DFT results

| crystal | space group | case | method | result |
|---|---|---|---|---|
| D022 TaAl3 | I4/mmm | Mn substituting for Ta, 11.1% Mn | HSE06 | N(E) within ~0.4 eV of EF 0.146 states/eV per atom; spin polarization near the Fermi level -6.57 %; total spin moment per cell 2.693 Bohr magnetons; highest spin magnetic moment among all atomic sites 3.658 Bohr magnetons |
| FeCoNi4S8 | I-4m2, #119 | - | v2-sregTM | N(E) within ~0.4 eV of EF 0.524 states/eV per atom |
| MgSc2Pd3 | P4/mmm | neutral Pd vacancy (next to 6 Pd and 8 Sc), 24-atom cell | HSE06 | N(E) within ~0.4 eV of EF 0.472 states/eV per atom |
| B1 HfC | - | Cr atom occupying a Hf lattice site (Cr_Hf), sublattice concentration 1/16 | PBEsol | N(E) within ~0.4 eV of EF 0.230 states/eV per atom; spin polarization near the Fermi level 35.67 %; highest spin magnetic moment among all atomic sites 1.725 Bohr magnetons |
| MgScAu2Si2 | P-6m2, #187 | neutral Au on the Sc site (Au_Sc), supercell of 24 atoms | SCAN | N(E) within ~0.4 eV of EF 0.285 states/eV per atom |
| HfTaPd6 | P63/mmc, #194 | - | r2SCAN+D3(BJ) | N(E) within ~0.4 eV of EF 0.305 states/eV per atom |
| In7As5Sb2 | C2/m, #12 | Sn atom occupying a Sb lattice site (Sn_Sb), sublattice concentration 1/4 | HSE06 | N(E) within ~0.4 eV of EF 0.422 states/eV per atom |
| CrPd14Ga | P4/mmm, #123 | - | r2SCAN+rVV10 | N(E) within ~0.4 eV of EF 1.167 states/eV per atom; spin polarization near the Fermi level 21.13 %; highest spin magnetic moment among all atomic sites 3.360 Bohr magnetons |
| Ca2Mg3Ga | R-3m | Si substituting for Ga, 25% Si | PBEsol | N(E) within ~0.4 eV of EF 0.620 states/eV per atom |
| CaPtSn | P31m, #157 | - | r2SCAN | N(E) within ~0.4 eV of EF 0.433 states/eV per atom |
| V5Si3 | P63/mcm, #193 | - | r2SCAN+rVV10 | N(E) within ~0.4 eV of EF 0.700 states/eV per atom; spin polarization near the Fermi level 7.98 %; highest spin magnetic moment among all atomic sites 0.746 Bohr magnetons |
| RbF2 | I4/mmm, #139 | Sr atom occupying a Rb lattice site (Sr_Rb), sublattice concentration 1/8 | HSE06 | N(E) within ~0.4 eV of EF 0.775 states/eV per atom |
| La2Zn2Al3 | Cmcm, #63 | Y atom occupying a La lattice site (Y_La) (12-fold site), 25% Y doping | r2SCAN+SOC | N(E) within ~0.4 eV of EF 0.489 states/eV per atom |
| NbCoAl | I4mm, #107 | - | mBEEF | N(E) within ~0.4 eV of EF 0.612 states/eV per atom; spin polarization near the Fermi level -14.14 %; highest spin magnetic moment among all atomic sites 1.317 Bohr magnetons |
| La3Ni2Si3 | Cmcm, #63 | - | r2SCAN | N(E) within ~0.4 eV of EF 0.623 states/eV per atom |
| PbO2 | Pnma, #62 | - | r2SCAN+SOC | N(E) within ~0.4 eV of EF 0.538 states/eV per atom |
| L12 Ni3Sn | - | - | SCAN | N(E) within ~0.4 eV of EF 0.774 states/eV per atom |
| WMoSTe3 | Pm, #6 | I atom occupying a Te lattice site (I_Te) (site 3 of 6), sublattice concentration 1/12 | r2SCAN+D3(BJ) | N(E) within ~0.4 eV of EF 0.305 states/eV per atom |
| Ti4C3O | R-3m, #166 | neutral N interstitial (N_i), supercell of 32 atoms | mBEEF | N(E) within ~0.4 eV of EF 0.317 states/eV per atom |
| Sc2WRh9 | P4/mmm, #123 | Nb atom occupying a W lattice site (Nb_W), sublattice concentration 1/4 | HSE06 | N(E) within ~0.4 eV of EF 0.572 states/eV per atom |
| Pd2P | Fm-3m, #225 | - | HISS | N(E) within ~0.4 eV of EF 0.512 states/eV per atom |
| 1T-ZrTe2 | P-3m1, #164 | Sn atom occupying a Zr lattice site (Sn_Zr), sublattice concentration 1/9 | r2SCAN | N(E) within ~0.4 eV of EF 0.283 states/eV per atom |
| HfTa4VC4 | R-3m, #166 | neutral Ta vacancy (Vac_Ta) (site 1 of 2), supercell of 40 atoms | r2SCAN | N(E) within ~0.4 eV of EF 0.354 states/eV per atom |
| Ga4NPAs2 | Pmm2, #25 | S atom occupying a P lattice site (S_P), sublattice concentration 1/4 | r2SCAN | N(E) within ~0.4 eV of EF 0.091 states/eV per atom |
| NbNi4Ag | F-43m, #216 | - | HSE06 | N(E) within ~0.4 eV of EF 0.476 states/eV per atom |
| PdTe | R3m, #160 | Bi atom occupying a Te lattice site (Bi_Te), 16.7% Bi doping | rMGGAC | N(E) within ~0.4 eV of EF 0.363 states/eV per atom |
| CaC6 | P63/mmc, #194 | B atom occupying a C lattice site (B_C), 8.33% B doping | HSEsol | N(E) within ~0.4 eV of EF 0.175 states/eV per atom |
| Hf3Au2CuAl3 | P31m, #157 | neutral Al vacancy (V_Al), supercell of 27 atoms | r2SCAN+SOC | N(E) within ~0.4 eV of EF 0.412 states/eV per atom |
| Ta2Sn3Se10 | P-3m1, #164 | - | MS-B86bl | N(E) within ~0.4 eV of EF 0.272 states/eV per atom |
| HfGa3 | Fmmm, #69 | - | AM05 | N(E) within ~0.4 eV of EF 0.280 states/eV per atom |
| BaIrPtGa2 | P4/nmm, #129 | - | HSE06 | N(E) within ~0.4 eV of EF 0.370 states/eV per atom |
| FeCoSi | P-62m | Ru substituting for Co, 1 in 9 | r2SCAN+rVV10 | N(E) within ~0.4 eV of EF 0.528 states/eV per atom; spin polarization near the Fermi level -57.18 %; total spin moment per cell 28.61 Bohr magnetons; highest spin magnetic moment among all atomic sites 2.811 Bohr magnetons |